Simulation summary

r²SCAN with HSE06 band edges predicts that Li incorporated on the Zn sublattice (LiZn) in kesterite Cu2Se4SnZn (at the allowed chemical potentials that minimize its formation energy) has a formation energy with Fermi level at valence band top (charge 0) of 0.67 eV and a formation energy with Fermi level at valence band top (charge -1) of 0.69 eV.